a-InGaZnO₄, Zn atom (bonded to 4 O; 3.68 Å from the defect) at interstitial H (charge -1; as a hydroxyl; nearest metals Zn at 2.2 Å, Ga at 2.4 Å, Ga at 2.6 Å, In at 2.7 Å and Ga at 3.1 Å) by HSE06 on r²SCAN geometries (remark: such values missed their lab check; a learned potential made the glass; the structure isn't a minimum in HSE06; metals trap two of the electrons, and in HSE06 such forms are almost never as stable as charge +1; includes a lasting rearrangement of the glass) => ⁶⁷Zn quadrupole coupling constant (C_Q) -12.9 MHz